DFT results

Crystal, System, Functional, Remark, Result
B diffusion into the Si-terminated PtSi(011) surface, "axes b < a < c, 1.3 B atoms/nm², from its most stable site up to 2.37 Å deep to that 2.37 to 4.73 Å deep", rev-vdW-DF2 + harmonic transition-state theory, not checked against measurements; a host atom moved far off its site, log₁₀[k(200 °C)/s⁻¹] -0.8; log₁₀[k(300 °C)/s⁻¹] 1.6; log₁₀[k(400 °C)/s⁻¹] 3.3
a-In–Ga–Zn–O with cation ratio In:Ga:Zn = 3:2:1, "O atom (neighbours Ga at 1.85 Å (which has 4 O), Ga at 1.88 Å (4 O), Zn at 1.96 Å (5 O), In at 2.52 Å (6 O)), defect-free, quenched sample 3, 1 eV broadening, energy scale calibrated to ZnO's measured peak", r²SCAN with a full core hole, such values missed their lab check; a learned potential made the glass, leading-edge position of the O K-edge XAS at σ_abs = 0.25 Mb 532.62 eV; normalized first moment of the O K-edge XAS spectrum over 528–548 eV 538.88 eV; energy position of peak 1 of 3 in the O K-edge X-ray absorption near-edge structure 535.9 eV; O K-edge NEXAFS peak energy (2nd peak out of 3) 538.6 eV; energy of the 3rd of 3 absorption maxima at the oxygen K edge 540.2 eV